r2SCAN run on Ti4SnS8 (R-3m), (0001) surface, ending in half a plane of Sn over 4 S finished: surface energy = 0.15 J/m2
r2SCAN run on BaGe7P12 (R-3), (02-21) surface, ending in half a plane of Ge over P finished: outer atoms move out from slab middle (Ge) = -0.65 Å